First-principles data

When the reaction Mo(CH2CHCH2)Cp(CO)2* → Mo(CH2CHCH2)Cp(CO)* + CO* on Mo(110) precovered with 4.6 H per nm² (1.75 nm² cell) is calculated with harmonic transition-state theory on optB88-vdW//rev-vdW-DF2 (remark: the same calculation in rev-vdW-DF2 missed its lab check on clean surfaces' barriers; a bond is so stretched that an adsorbate may be little more than its pieces; an adsorbed state may be short-lived; may be too fast, as any rise to the separated fragments isn't counted), the log10 kf(200 °C) in s⁻¹ is 8.7, the log10 kf(300 °C) in s⁻¹ is 9.3 and the log10 kf(400 °C) in s⁻¹ is 9.8.
We ran r2SCAN on an O atom (bonded to 2 In and 2 Zn; 2.68 Å from the defect) at an O vacancy (charge 0; the missing O was bonded to 2 In and 1 Zn; nearest metals In at 1.7 Å, Zn at 2.0 Å, In at 2.2 Å, In at 3.1 Å and Zn at 3.8 Å) in amorphous indium-zinc oxide (1:1 In:Zn) (remark: not checked against measurements; a learned potential made the glass; with the core hole its sign may differ) and found that its initial-state O 1s binding energy relative to the average for oxygen in the defect-free film is -0.22 eV and its initial-state ΔBE(O 1s) vs. the same atom without the defect is 0.23 eV.
We ran r2SCAN on an O atom (bonded to 1 Ga and 2 Zn; 3.93 Å from the defect) at interstitial H (charge -1; as H on metal; nearest metals Zn at 1.7 Å, Zn at 1.7 Å, Ga at 2.8 Å, Zn at 3.4 Å and Ga at 3.5 Å) in amorphous-phase InGaZnO4 (remark: such values missed their lab check; a learned potential made the glass; usually not the lowest form at this charge; includes a lasting rearrangement of the glass) and found that its C_Q(¹⁷O) is 4.47 MHz and its asymmetry parameter of the nuclear quadrupole interaction is 0.44.
We ran HSE06-D3(BJ)//r2SCAN+rVV10 on the reaction RuO4 → RuO4* (in which the surface's Si-N bond parts) at a full inhibitor layer of methanesulfonic acid (bound by MeSO3H + NH2* → CH3SO3* + NH3; 3.4 per nm²) on a-Si3N4 surface bearing 4.3 NH2 groups and 4.3 NH groups per nm² (1.16 nm² cell) (remark: not checked against measurements; a structure isn't fully relaxed; from a constrained structure, not a true saddle; its edge-sharing tetrahedra may be unusually reactive; its electronic state is in doubt; one patch of a glass that a learned potential made; other bonds change too; the slab has a lower form) and found that its transition-state energy relative to the separated reactants is 3.80 eV, its Ea from the adsorbed state is 4.40 eV and its shift of the transition-state energy by the inhibitor, inhibited less uninhibited surface, each at its best site is 3.25 eV.
We ran PBEsol ΔSCF on r2SCAN+rVV10 geometries on an O atom (bonded to H and C, and to Hf of the surface; donating an H bond to F) of intact adsorbed EtOH on F-terminated m-HfO2(-111) (18.3 F nm⁻²) (coverage 0.76 per nm²) (remark: its lab check passed, but had no case like this; the surface is metastable, as it has a lower form; a bond of the surface opens) and found that its O 1s core-level binding energy (CLBE, from the surface's pre-adsorption vacuum level, aligned to one measured peak) is 539.73 eV and its O 1s chemical shift referenced to the substrate's own O 1s line is 1.90 eV.
We ran r2SCAN on an excess Ta atom in non-crystalline Ti47N33O20 (relaxed from the largest voids, mean over sites) (remark: a learned potential made the glass) and found that its Bader charge of Ta at the transition state of the easiest hop is 1.77 e, its volume of the Bader basin of Ta at the easiest hop's saddle is 13.8 Å3, its magnetic moment of Ta at the easiest hop's saddle is 0.0 Bohr magnetons and its nearest-neighbor distance of Ta at the saddle point of the lowest-barrier hop is 1.97 Å.
When an O vacancy near the interface of SiO2 on the polar faces of 4H-SiC (3.1 Å into the amorphous SiO2 from interface 1, the Si face, (0001), of 4H-SiC against SiO2, total charge 0, reaction: Si-Si + H2 → Si-H + H-Si) is calculated with r2SCAN (remark: one path at one site in one model; not checked against measurements), the initial-state energy relative to the isolated neutral site and gas-phase H2 is 0.64 eV, the transition-state energy relative to the isolated neutral site and gas-phase H2 is 2.28 eV and the energy of the reaction-path end point relative to the neutral site and H2 at infinite separation is -0.21 eV.
When the reaction NH3* + Cl* → NH2* + HCl* on Al-terminated Al3Ti(110) is calculated with harmonic transition-state theory on optB88-vdW//rev-vdW-DF2 (remark: the same calculation in rev-vdW-DF2 missed its lab check on barriers), the 300 °C reverse rate constant per site at unit coverages, log10(k/s⁻¹) is 8.0.
When the band of the rock of CH3 bonded to N (mixed with the skeletal bend at N bonded to two C and two Ru; Hf-N stretch of N bonded to two C and Hf; the 4th highest in wavenumber of 4 such; 2 modes per cell) at the reacting site after the step Hf(NMe2)4 → Hf(NMe2)3* + NMe2* on Ru(0001) (clean) (1.0 nm² cell) is calculated with rev-vdW-DF2 (remark: not checked against measurements; the product may have lower forms), the IIR per cell (E ⊥ surface) is 5.4 km/mol.
When P on O's site in alpha-Al2O3 in R-3c (net spin 1 μB at charge +4 and 0 μB at charge +3) is calculated with HSE06 (remark: it has rearranged away from the named sites; an unsure charge correction), the transition level ε(4+/3+) measured from the VBM is 2.99 eV and the transition level ε(4+/3+) measured down from the CBM is 5.12 eV.
We ran r2SCAN on r2SCAN+rVV10 geometries on a Hf atom (bonded to 4 I, and to O of the surface) of intact adsorbed HfI4 on α-cristobalite SiO2(101) with 4.9 single silanols per nm² (coverage 0.61 per nm²) and found that its ground-state Bader charge of Hf is 2.06 e, its Bader charge on core-ionised Hf, counting the hole's positive charge is 1.83 e and its adsorbate's uptake of Bader electrons in response to core ionisation (overstates the charge transfer) is 0.11.
When P on O's site in wurtzite BeO in P63mc is calculated with DD-RSH-CAM (remark: the host's gap may be too wide; this method missed its lab check), the acceptor ionization energy (0/-) is 5.75 eV and the transition level ε(0/-) measured down from the CBM is 5.93 eV.
When the reaction SiHCl* → Si* + HCl(g) (elimination from an adsorbed fragment; the group's Cl leaves with one of its own H atoms) bridging neighbouring atoms of two dimers in one row (Ge and Ge) on otherwise hydrogen-covered silicon (001)-(2×1) surface with a germanium top layer (2.36 nm² cell) is calculated with r2SCAN+rVV10, the transition-state interatomic distance of the Cl–H bond made in the reaction is 1.36 Å, the TS bond length of the Si–Cl bond that is cleaved is 3.21 Å, the TS bond length of the Si–H bond that is cleaved is 2.06 Å and the lower bound on the magnitude of the imaginary frequency at the transition state is 101 1/cm.
We ran RPBE on rescaled r2SCAN geometries on a freestanding (100) thin film (t = 1.04 nm) of RuAl (ruthenium aluminide) in Pm-3m (7 atomic layers, both faces Al-terminated, with 5.6 F atoms/nm² adsorbed in an ordered layer on the top face, 300 K, current along [010]) (remark: not checked against measurements) and found that its width-normalized ballistic conductance is 11.7 G₀/nm, its Sharvin conductance per unit area is 0.860 ×10¹⁵ S/m², its bulk-normalized ballistic conductance per area is 0.693, its conductivity relative to bulk at the same constant relaxation time is 0.585 and its ballistic conductance relative to the clean film along the same crystal direction is 1.15.
We ran r2SCAN+rVV10//rev-vdW-DF2 on solid Ir(C16H27)(C2H4)2 (C16H27 has SMILES Cc1c(C(C)C)c(C(C)C)[c-](C)c1C(C)C) (molecular crystal, space group P21/c, 4 formula units per primitive cell, hypothetical packing copied from the Rh analogue) (remark: the same calculation in rev-vdW-DF2 missed its lab check on differences between like compounds) and found that its static sublimation energy without vibrational contributions is 120.3 kJ mol⁻¹ and its Δ_subH at 298 K (approximated by static Δ_subE − 2RT) is 115.3 kJ mol⁻¹.
We ran ωB97X-D3(BJ) on gaseous ZnMe(NCO) (name: (isocyanato)(methyl)zinc) and found that its zero-point vibrational energy (ZPVE) is 1.331 eV and its ω_max (harmonic) is 3151 1/cm.
We ran PBE0-D3(BJ)//ωB97X-D3(BJ) on the gas-phase dissociative ionization e⁻ + Si(SiMe3)F3 → Si(SiMe3)F2⁺ + F + 2 e⁻ (remark: not checked against measurements) and found that its 0 K thermochemical threshold energy is 13.39 eV.
When gallium-doped Hf0.5Zr0.5O2, monoclinic P21/c polymorph, 6.25% cation-site substitution, 1.56% of O sites vacant as compensation (clamped to the polar phase's (111) plane at -2% biaxial strain, in its own lowest orientation, one quasi-random Hf15Zr15Ga2O63 cell) is calculated with HSE06 on r2SCAN+rVV10 geometries (remark: not checked against measurements; the monoclinic phase is strongly distorted), the calculated Eg (counting any defect levels) is 5.49 eV.
We ran optB86b-vdW on a parallel bilayer of GaSe in AbbA BccB stacking (sites lettered from the bottom, anions in capitals) (remark: not checked against measurements) and found that its potential step ΔV (upper minus lower vacuum) is -24.3 mV, its rigid-layer shear (C) mode frequency is 13.5 1/cm, its interlayer breathing mode frequency in the rigid-layer approximation is 25.0 1/cm and its change in average atomic-site electrostatic potential from the bottom layer to the top layer is -24.7 mV.
We ran rev-vdW-DF2 on CH3CH2CH2CH* on the Si-terminated hexagonal MoSi2(10-11) surface and found that its closest C(ads)–Si(surf) contact is 1.90 Å and its C–C bond length in the adsorbate is 1.53 Å.
When vacancy-assisted diffusion of substitutional C on N sites in wurtzite aluminum nitride in P63mc (path: the lowest for long-range travel within one plane, charge 0) is calculated with r2SCAN (remark: a rival form or path lies close; not checked against measurements), the pressure derivative of the migration barrier, dE_m/dP is 5.0 Å3, the strain derivative of the migration barrier for biaxial strain in the (001) plane (tensile positive) is -33 meV/%, the minimum strain derivative of the migration barrier over orientations, uniaxial stress along [100] (tensile strain positive) is -34 meV/% and the largest (most positive) strain coefficient of the migration energy among orientations, under uniaxial tension along [100] is 24 meV/%.
When HI on Al/Ir-terminated IrAl(110) is calculated with optB88-vdW//rev-vdW-DF2 (remark: the same calculation in rev-vdW-DF2 missed its lab check on binding energies), the ΔG_ads (harmonic approximation, 200 °C, 10 Pa) is 0.49 eV, the ΔG_ads (harmonic approximation, 300 °C, 10 Pa) is 0.71 eV and the ΔG_ads (harmonic approximation, 400 °C, 10 Pa) is 0.92 eV.
We ran r2SCAN-D4/SMD//B3LYP-D4 on Si-Ge bond oxidation in an aqueous medium with H2O2 as the oxidizing agent (SiGe represented by a SiH(OH)2-GeH3 cluster) (3 further explicit waters, etchant at 1 mol/L, multistep oxidation) (remark: this method missed its lab check; in ωB97M-V/SMD it lies below a neighboring minimum, so is no barrier from that side) and found that its Gibbs free energy of the first transition state (Si-O bond formation and H transfer) relative to the separated reactants at 25 °C is 59.0 kJ mol⁻¹ and its G(TS2, 2 H transfers) − G(separated reactants) at 25 °C is 52.7 kJ mol⁻¹.
We ran HSE06 on r2SCAN geometries on Bi_N at the ISF on the (111) plane in GaN (gallium nitride) in F-43m (charge 0) (remark: not checked against measurements) and found that its segregation energy at the site closest to the fault plane (negative = bound) is 0.147 eV and its segregation energy at the lowest-energy site near the fault (negative = bound) is -0.040 eV.
We ran PBEsol ΔSCF on r2SCAN+rVV10 geometries on a surface As atom (bonded to 3 Ga; level with the surface's top heavy atom; one of 6 alike) of bare (110) face of GaAs (remark: its calibration, in a metal, may not carry over) and found that its As 3d5/2 binding energy (referenced to the vacuum level, calibrated to one measured line) is 45.57 eV.
We ran r2SCAN ΔSCF on r2SCAN+rVV10 geometries on a surface Si atom (bonded to 3 Si, and to Si of the adsorbate; 0.2 Å below the adsorbate-free surface's top heavy atom) beside reacted SiMe3(OH) (split into C3H9Si (on Si) and OH (on Si)) on adsorbate-free Si(100) with buckled Si-Si dimers in a p(2×2) arrangement (coverage 0.85 per nm²) (remark: its lab check passed, but had no case like this; other products may be lower) and found that its Si 2p3/2 core-level binding energy (CLBE, from the surface's pre-adsorption vacuum level, aligned to one measured peak) is 104.13 eV, its Si 2p3/2 chemical shift referenced to the substrate's own Si 2p3/2 line is -0.11 eV, its Si 2p3/2 CLS in the initial-state approximation, relative to the substrate peak is -0.23 eV and its final-state (screening) contribution to the Si 2p3/2 binding energy shift from the substrate line is 0.12 eV.
We ran ωB97M-V//ωB97X-D3(BJ) on the gas-phase protolysis Ti(N(CH3)2)4 + NH3 → Ti(N(CH3)2)3(NH2) + HN(CH3)2 (remark: this method missed its lab check on activation energies) and found that its enthalpic barrier at 298 K from infinitely separated reactants along the singlet reaction path is 47.7 kJ mol⁻¹.
When gaseous CuCl(OH2) (name: aquachlorocopper) is calculated with CCSD(T)//ωB97X-D3(BJ) (remark: not checked against measurements), the adiabatic IE is 9.27 eV, the vertical first electron affinity is 0.53 eV, the adiabatic EA (anion relaxes to weakly associated fragments) is 0.46 eV and the E(neutral) − E(anion) at the optimised anion geometry (weakly bound fragments) is 1.88 eV.
We ran r2SCAN on an O vacancy with added H near the interface of Al2O3 on GaN(0001) (0.8 Å into the amorphous Al2O3 from interface 1, the Ga face, (0001), of GaN against Al2O3) (remark: one site in one model; a lower structure may be missing; the passivant doesn't stay bonded at the defect; includes a wider rearrangement of the stack; its depth differs with its charge; not checked against measurements) and found that its binding energy (positive if bound) relative to interstitial H 5.1 Å into the amorphous Al2O3 (Fermi level at the VBM of GaN) is -0.75 eV.
When the splitting of SiIOCH3* into CH3O* and SiI* on the NbSi2(10-12) surface with silicon as the outermost layer is calculated with RPBE//rev-vdW-DF2 (remark: the surface itself rearranges; the barrier may be too low, as DFT didn't follow the whole path), the activation energy from the adsorbed reactant is 0.02 eV.
We ran ωB97M-V//ωB97X-D3(BJ) on the electron-induced heterolytic cleavage RuClBr3 → RuClBr2⁺ + Br⁻ in the gas phase (remark: not checked against measurements; a ground state's spin is unsure) and found that its 0 K thermochemical threshold energy is 8.04 eV.
When the aqueous cleavage of the Si-O bond of Si(CH3)3-OSi(OH)3 (a cluster model of a silylated oxide or low-k film) by F⁻ with NH4⁺ (3 further explicit waters, etchant at 1 mol/L, its parts already together, associative path) is calculated with LC-ωPBE-D3(BJ)/SMD//B3LYP-D4 (remark: this method missed its lab check), the ΔG of the reactant complex vs. separated reactants (25 °C) is 14.1 kJ mol⁻¹, the G(TS1) − G(separated reactants) for Si–F formation at 25 °C is 84.5 kJ mol⁻¹, the Gibbs free energy of the intermediate (adduct) relative to the separated reactants at 25 °C is 82.0 kJ mol⁻¹, the Gibbs energy at 25 °C of the second transition state, where the silicon–oxygen bond breaks, referenced to infinitely separated reactants is 95.5 kJ mol⁻¹ and the ΔGPC relative to isolated reactants (T = 25 °C) is 43.5 kJ mol⁻¹.